Computed values

rev-vdW-DF2 gives the reaction CHCHO* + O* → CCHO* + OH* on Mo(321) (remark: this method missed its lab check) an energy barrier measured from the isolated adsorbed reactants of 1.11 eV.

RPBE//rev-vdW-DF2 gives the reaction RuCp2* + O* → Ru(cyclo[CCHCHCHCH])(Cp)* + OH* on Ru(10-15) (remark: a lower minimum lies just before the saddle) an energy barrier measured from the isolated adsorbed reactants of 1.23 eV.